With DFT-r2SCAN, we obtain for a (01-11) slab of strontium calcium phosphide SrCa2P2 [#164] (remark: perhaps lowered by a distortion) a surface energy of 0.74 J/m2.
With DFT-HSE06, we obtain for BaMgTe2 [Pnma] a calculated least direct gap of 2.40 eV and a calculated band gap with spin-orbit coupling of 2.19 eV.